First-principles data

Compound; Symmetry; Method; Theoretical band gap E_g [eV]
CuFe2S3; Pnma; DFT-r2SCAN; 0.00